First-principles data

Crystal & Case & Functional & Remark & Result \\
\hline
monoclinic gallium(III) oxide & calcium dopant on a gallium site complexed with a silicon dopant on a gallium site, charge 0, on the Ga site with 6 O at 1.94 to 2.07 Å and the Ga site with 4 O at 1.84 to 1.87 Å, atom: Si with 4 O at 1.61 to 1.66 Å, part of the defect & HSE06 ΔSCF on r2SCAN geometries & such values missed their lab check; the frozen core may make Si's shifts 10 to 20% too large & Si 2p BE shift referenced to the silicon-on-gallium defect with charge +1 -0.43 eV \\
reaction of adsorbed cyclo[C(CHCH)CH(O)CHCHCH] with adsorbed O to adsorbed cyclo[C(CHC)CH(O)CHCHCH] and OH on Rh(100) & - & r2SCAN+rVV10//rev-vdW-DF2 & the same calculation in rev-vdW-DF2 missed its lab check & energy barrier measured from the isolated adsorbed reactants 0.90 eV \\
an extra Ni atom in organosilicate glass (SiCOH) with one methyl group to three Si & Fermi level at mid-gap & r2SCAN+rVV10 on r2SCAN geometries & not checked against measurements; the glass is a bond-switching model; a higher charge may be more stable & equilibrium charge state 1 e \\
GaN(10$\bar{1}$0) with one NH$_{2}$ on each surface Ga atom and one H on each surface N atom & O atom (in C5H7O2, which has no bond to the surface; bonded to C; accepting 3 H bonds from N; one of 2 alike) of reacted acetylacetone (enol) (split into C5H7O2 (with no bond to the surface) and H (on N)), coverage 1.01 × 10¹⁴ cm⁻² & PBEsol ΔSCF on r2SCAN+rVV10 geometries & its lab check passed, but had no case like this; other products may be lower & O 1s core-level binding energy (CLBE, from the surface's pre-adsorption vacuum level, aligned to one measured peak) 534.99 eV \\